Simulation summary

Formula  Space group  System  Functional  Remark  Result
Cd₂MgS₄Zn  P3m1, trigonal  (0001) biaxial strain, ε = +1%  PET-OMAD-S (machine-learned potential)  -  E_strained − E_unstrained 1.422 meV per atom; ⟨σ∥⟩ (tension positive) 0.996 GPa
Al₂Ga₃InP₆  Cm, monoclinic  (100) biaxial strain, ε = +0.8%  GFN1-xTB (tight binding)  -  E_strained − E_unstrained 1.278 meV per atom; ⟨σ∥⟩ (tension positive) 1.130 GPa
WS2  P63/mmc  +2% biaxial strain in the (0001) plane, other dimensions held  LDA  -  E_strained − E_unstrained 13.02 meV per atom; ⟨σ∥⟩ (tension positive) 5.882 GPa
tetragonal barium titanium oxide  -  (100) biaxial strain, ε = -1.5%  rigid-ion Morse (force field)  doubtful  E_strained − E_unstrained 3.944 meV per atom; ⟨σ∥⟩ (tension positive) -3.370 GPa
NbO₆Sr₂Ti  P4/mmm, tetragonal  (001) biaxial strain, ε = +1%  SevenNet-0 (machine-learned potential)  -  E_strained − E_unstrained 2.534 meV per atom; ⟨σ∥⟩ (tension positive) 3.046 GPa
zinc blende gallium(III) antimonide  F4̄3m, cubic  +3% uniaxial deformation along [001]  PBE  -  E_strained − E_unstrained 4.377 meV per atom; uniaxial stress σ (positive in tension) 1.690 GPa
TaW3Mo2  Amm2  +6.75% shear strain between [100] and [001]  EAM (force field)  -  E_strained − E_unstrained 29.94 meV per atom; shear component of the stress tensor 8.920 GPa
GeO₆Si₂  C222, orthorhombic  (001) in-plane biaxial strain of -2.25%, no out-of-plane cell relaxation  rigid-ion Morse (force field)  -  E_strained − E_unstrained 12.95 meV per atom; ⟨σ∥⟩ (tension positive) -6.412 GPa
Cd₂S₃Te₂Zn₃  R3m, rhombohedral  (112̄0) biaxial strain, ε = -0.5%  PBEsol  -  E_strained − E_unstrained 0.386 meV per atom; ⟨σ∥⟩ (tension positive) -0.428 GPa
MnNaSb  P4/nmm, tetragonal  +1% uniaxial deformation along [110]  CHGNet 0.3.0 (machine-learned potential)  -  E_strained − E_unstrained 0.226 meV per atom; uniaxial stress σ (positive in tension) 0.297 GPa
O₆PbRe₂  R3̄m, rhombohedral  -2.4% uniaxial deformation along [0001]  PBE  doubtful  E_strained − E_unstrained 10.46 meV per atom
MoSeTe  P3m1, trigonal  (0001) biaxial strain, ε = +1.5%  PET-OMat-S+D3(BJ) (machine-learned potential)  -  E_strained − E_unstrained 5.281 meV per atom; ⟨σ∥⟩ (tension positive) 2.518 GPa
MgZnO2  R-3m  +2.4% uniaxial strain along [0001], other dimensions held  rigid-ion Morse (force field)  -  E_strained − E_unstrained 5.382 meV per atom; uniaxial stress σ (positive in tension) 7.656 GPa
21R-SiC  R3m  -0.8% biaxial strain in the (0001) plane  PET-OMat-S (machine-learned potential)  -  E_strained − E_unstrained 2.488 meV per atom; ⟨σ∥⟩ (tension positive) -4.802 GPa
Pd₂TiZn  P4/mmm, tetragonal  (001) in-plane biaxial strain of +3%, no out-of-plane cell relaxation  PET-OMAD-S (machine-learned potential)  -  E_strained − E_unstrained 24.34 meV per atom; ⟨σ∥⟩ (tension positive) 8.390 GPa
CdCs₂I₆Sn  P4/m, tetragonal  (100) biaxial strain, ε = -0.75%  PBEsol  doubtful: it includes the strain energy of another functional's geometry  E_strained − E_unstrained -1.283 meV per atom